ordered BaS0.25Se0.75 (R-3m)
functional: DFT-PBEsol
average volume per atom: 34.2 A^3/atom

Zr2TaSe2S3Te (Cm)
functional: HSE06+D3(BJ)
average volume per atom: 22.1 A^3/atom

Pd2PtAl (P4/mmm)
functional: DFT-r2SCAN
average volume per atom: 14.6 A^3/atom

Mg2CdHf3N6 (P31m)
functional: SevenNet-l3i5 (machine-learned potential)
average volume per atom: 13.0 A^3/atom